DFT results

1. surface of amorphous HfO2, initially bare, where 7.5 O per nm² are each replaced by 2 F, recoil ejection of HfF from the surface, outward-normal kick to the whole HfF group, 1 Hf-O and 5 Hf-F bonds to the surface, Hf 2.21 Å below the highest atom, 1.19 nm² cell, 0 K: HSE06 on r2SCAN geometries (remark: not checked against measurements; a learned potential made the glass) energy cost of removing a neutral HfF group with both fragment and surface held rigid 22.39 eV
2. BaTiO3 (No. 99), cleavage on the (101) plane, tetragonal perovskite structure, fracture between layers 0.05 Å apart, O on both new surfaces: r²SCAN (remark: in r2SCAN the structure is unstable, or nearly so, even before it's strained) normal traction Tn at rigid opening δ = 1.4 Å 15.0 GPa, normal traction Tn at rigid opening δ = 1.9 Å 9.40 GPa, normal traction Tn at rigid opening δ = 2.6 Å 4.05 GPa, normal traction Tn at rigid opening δ = 3.6 Å 1.18 GPa
3. near-interface H interstitial in SiO2/Si(001), 2.7 Å from interface 1 in a-SiO2, bonded to 1 O for q = +1 and to 1 Si for q = -1: HSE06 (remark: one site in one model; this method missed its lab check) isotropic H-1 hyperfine coupling constant of the atom with the largest spin density, charge state 0 1469.3 MHz
4. AlI3* + NiCl2* -> AlClI3* + NiCl* on Al-terminated NiAl (100): RPBE//rev-vdW-DF2 (remark: this method puts whole depositions too far uphill; an adsorbate has partly split) reaction energy for separately adsorbed reactants and products -0.16 eV
5. Na substituted at the Mo position in non-crystalline Mo2C, arithmetic mean over sites: r²SCAN (remark: not checked against measurements; a learned potential made the glass; only 1 site gave a value; sites were chosen for an easy hop of the host's atom) vacancy binding energy, Eb, with a neighbouring Mo vacancy (positive if attractive) 0.34 eV, migration energy for exchange with a neighbouring Mo vacancy 0.16 eV, vacancy-mechanism activation energy referenced to Mo self-diffusion, ΔEm − Eb with Eb positive for attraction -0.93 eV
6. B4 ZnO, substitutional Rh impurity at the Zn site, charge +2, spin 1/2, about Cs symmetry, nucleus: Zn with 4 O at 1.94 to 2.06 Å, 3.42 Å from the atom with the most spin, mean of 2 alike: r2SCAN on HSE06 geometries (remark: the isotropic part lacks core polarization) ⁶⁷Zn Fermi contact parameter a 3.88 MHz, ⁶⁷Zn dipolar hyperfine coupling T (A∥ = a_iso + 2T) 0.93 MHz
7. MoSi2 (No. 139), Sb_i migration: r²SCAN net Bader charge of the Sb atom in the transition state -0.74 e, magnetic moment of Sb at the transition state 0 μ_B, defect relaxation volume in the saddle-point configuration 35.7 Å³, minimum Sb-Si distance at the transition state 2.41 Å, minimum Sb-Mo distance at the transition state 2.64 Å
8. hydrogen interstitial (H_i) in amorphous Sn-Zn oxide with Sn:Zn = 1:2, sample-averaged: r²SCAN (remark: a learned potential made the glass; not checked against measurements; the RPA puts such levels lower in energy) (+1/-1) transition level below the conduction band minimum (most stable site for each charge state, hydride only for charge -1) -0.93 eV
9. amorphous Si4O5N2, reaction Si-O + H2 → Si-H + H-O of one molecule with one Si-O bond, at one 1.65 Å bond picked for a low transition state and for a low product, with the attacked Si bonded to 2 O and 2 N, and the leaving O to 2 Si at an angle of 91° to the bond, with the molecule beside it, before it reacts: r2SCAN+rVV10 (remark: a learned potential made the glass) separation between the Si under attack and the departing O 1.66 Å, d(Si–H) between the attacked atom and the attacking atom from the molecule 2.23 Å, distance between the attacking H of the molecule and the transferred H 0.74 Å, distance between the leaving O and the transferred H 2.37 Å
10. bare Pd(111), ordered monolayer of the carboxylic acid C11H5F17O2 (R-COOH → RCOO* + ½ H2, R = 1H,1H,2H,2H-perfluorodecyl), 3.81 molecules per nm², 1 per cell: rev-vdW-DF2 (remark: r2SCAN+rVV10's magnetism here may be an artefact) N_gauche in the tails 0 per cell, mean number of surface anchoring bonds 2 per molecule, bond length ⟨r(O_mol–Pd_surf)⟩ 2.10 Å
11. wurtzite GaN (P63mc), B on Ga's site next to Mn on Ga's site, charge -1, spin 5/2, about C1 symmetry, nucleus: B with 4 N at 1.58 to 1.70 Å, part of the defect, 3.13 Å from the atom with the most spin: DD-PBE0 on HSE06 geometries ¹¹B Fermi contact term A_iso 1.99 MHz, axial part b of the boron-11 hyperfine tensor (where A∥ = a + 2b) 0.81 MHz, CQ(¹¹B) -0.69 MHz, atomic spin population (Voronoi partitioning) 0.010 electrons
12. amorphous ternary oxide containing gallium and zinc in a mole ratio of 1 to 2, Zn atom (with a share of the trapped electrons; neighbours O at 2.01, 2.02, 2.10 and 2.45 Å; nearest metal Zn at 2.61 Å; 1.61 Å from the defect) at an O vacancy (charge 0; the missing O was bonded to 4 Zn; nearest metals Zn at 1.5 Å, Zn at 1.6 Å, Zn at 1.9 Å, Zn at 2.2 Å and Zn at 3.1 Å): LAK ΔSCF on r2SCAN geometries (remark: not checked against measurements; a learned potential made the glass) zinc 2p core-level binding energy minus its mean value in the film without defects 0.30 eV
13. Cu (No. 225), ordered alloy with Sc on 1 of 16 Cu sites, neutral Cu15Sc cell of space group Im-3m, uniaxial tension along [110], other stress components relaxed: r²SCAN [001] lateral strain at a longitudinal tensile strain of 7.5% -7.7 %, [001] lateral strain at a longitudinal tensile strain of 10% -11.8 %
14. monoclinic ZrO2 (P21/c), Sc on Zr's site next to Ta on Zr's site, charge +1, spin 1/2, about C1 symmetry, nucleus: O with 3 Zr at 2.06 to 2.16 Å, 2.73 Å from the atom with the most spin: DD-PBE0 on HSE06 geometries (remark: the sign means little, as η is near 1) ¹⁷O quadrupole coupling constant 0.61 MHz
15. atomic B on the Mo(100) surface, 1.3 B atoms/nm², most stable site: BEEF-vdW on rescaled rev-vdW-DF2 geometries (remark: the same calculation in rev-vdW-DF2 missed its lab check on pure metals) ΔE_B = E(B*) + (3/2) E(H2, gas) − E(*) − E(BH3, gas) -2.11 eV
16. Dy-doped layered hexagonal GaN (4.17% of cation sites, layers held flat), zero stress, one Ga46Dy2N48 special quasirandom structure (SQS): PBEsol (remark: not checked against measurements) relative energy with respect to the wurtzite phase 433.0 meV per formula unit
17. SiO2(101) (α-cristobalite, 4.9 single silanols/nm²), band of the antisymmetric Hf-Cl stretch of Cl bonded to Hf (one mode per cell) at the reacting site after the step Sn-O-H* + HfCl4 → Sn-O-HfCl3* + HCl (earlier: SnCl4 binds at O-H and loses Cl as HCl, then H2O replaces the grafted group's Cl with OH, releasing HCl (three times)), 1.6 nm² supercell: PBEsol (remark: not checked against measurements; the product may have lower forms; less sure, as it couples to atoms that were held; rough, from few k-points) in-plane infrared intensity Ix + Iy per cell 83 km/mol
18. bare AlN(10-10), surface N atom (bonded to 3 Al, and to C of the adsorbate; level with the adsorbate-free surface's top heavy atom) beside intact adsorbed hexafluorobutadiene, coverage 1.08 per nm²: r2SCAN on r2SCAN+rVV10 geometries (remark: at best metastable, as a reacted form is lower) ground-state Bader charge of N -1.90 e, N Bader charge (core-hole state, incl. hole charge) -1.53 e
19. amorphous InGaZnO4 generated with a cooling rate of 270 K/ps, O atom (of those within 4 Å) whose 1s level changes most at an O vacancy (charge 0): r2SCAN with half a core hole (remark: such values missed their lab check; a learned potential made the glass; some sites may ionize in a larger cell; some sites aren't minima in HSE06; some sites include a lasting rearrangement of the glass) 1-standard-deviation spread in the center of gravity of the O K-edge absorption spectrum over 32 sites 0.30 eV, spectral centroid Ec of the O K-edge absorption over 528–548 eV at 1 eV broadening, calibrated using the measured ZnO peak and averaged over the 3 sites with 2 Ga + 1 Zn coordination 539.14 eV, O K-edge XAS centroid (528–548 eV, 1 eV broadening, calibrated to the measured ZnO peak, averaged over the 3 O sites bonded to 2 In, 1 Ga and 1 Zn) 538.80 eV, spectral centroid Ec of the O K-edge absorption over 528–548 eV at 1 eV broadening, calibrated using the measured ZnO peak and averaged over the 3 sites with 2 In + 2 Zn coordination 538.42 eV, mean O K-edge centroid energy for O bonded to 3 In (4 sites, 528–548 eV window, 1 eV broadening, calibrated against the experimental ZnO peak) 538.40 eV, O K-edge XAS centroid (528–548 eV, 1 eV broadening, calibrated to the measured ZnO peak, averaged over the 3 O sites bonded to 1 In, 1 Ga and 1 Zn) 538.74 eV
20. amorphous In-Zn oxide (In:Zn = 1:1), In atom (bonded to 5 O at 2.04 to 2.22 Å), defect-free, quenched sample 6: r2SCAN with semicore states (remark: such values missed their lab check, which had only other elements; a learned potential made the glass) QCC C_Q for In-115 -281 MHz
21. Cl on O's site in amorphous In-Zn oxide (In:Zn = 2:1), at an O site originally bonded to Zn at 1.96 Å, Zn at 2.04 Å, In at 2.13 Å, In at 2.20 Å: HSE06 (relaxed in HSE06) (remark: a learned potential made the glass; not checked against measurements; one site in one model) Fermi level, counted upwards from the conduction band minimum, at which the ion takes two electrons and parts into a neutral O vacancy and a distant ion (charge +1) 0.81 eV
22. Si(100)-(2×1):Cl surface (one Cl per dimer atom) after substitution of F for Cl at 0.8 sites/nm², recoil ejection of SiF from the surface, single trajectory, recoil energy 8.288 eV, whole SiF group kicked along the outward surface normal, 3 Si–Si bonds to the surface, group's Si atom 1.95 Å below the topmost atom, 1.18 nm² cell, 0 K: r2SCAN molecular dynamics perpendicular kinetic energy E⊥ of SiF at 105.31 fs 1.13 eV, perpendicular kinetic energy E⊥ of SiF at 128.18 fs 0.94 eV
23. breaking of the Si–O bond by an aqueous H2PO4⁻ ion in a Si(NH2)(OH)2-OSiH3 cluster representing silicon oxynitride, 3 additional explicit waters, etchant concentration 1 mol/L, associative mechanism, alternative to the lowest-energy path located: ωB97M-V/C-PCM//B3LYP-D4 (remark: this method missed its lab check) overall free-energy barrier ΔG‡ (25 °C, largest climb from the reactants or any earlier minimum) 86.5 kJ/mol
24. bare W(110), Cl atom (bonded to 3 W of the surface; one of 2 alike) of the adsorbed product of the step WCl4* → WCl3* + Cl* (earlier: WCl5 dissociates at its bond to Cl), coverage 0.88 per nm²: PBEsol ΔSCF on r2SCAN+rVV10 geometries (remark: not checked against measurements; the product may have lower forms) Cl 2p3/2 binding energy shift relative to Cl bonded to H in gas-phase HCl (work function of the adsorbate-free surface added) -2.81 eV